compound	space group	theory	electron density of states mass [m_e]	effective density of conduction states at 300 K [per cm³]	distance to the next conduction band [eV]	hole mass [m_e]	hole density of states mass [m_e]	effective density of valence states at 300 K [per cm³]
C14H11Cl3N4O2	P-1	r2SCAN+rVV10	6.7	4.4e+20	0.01	10	12	1e+21